Simulation summary

amorphous InGaZnO4, O atom (bonded to 3 Ga; 2.68 Å from the defect) at an O vacancy holding one H (charge -1; as H on metal; the missing O was bonded to 1 In, 2 Ga and 1 Zn; nearest metals Zn at 1.8 Å, Ga at 2.2 Å, Ga at 2.4 Å, In at 2.5 Å and Ga at 2.9 Å) | LAK on r2SCAN geometries (remark: such values missed their lab check; a learned potential made the glass; it may ionize in a larger cell; metals trap two of the electrons, and in HSE06 such forms are almost never as stable as charge +1; includes a lasting rearrangement of the glass) | ¹⁷O C_Q: 5.41 MHz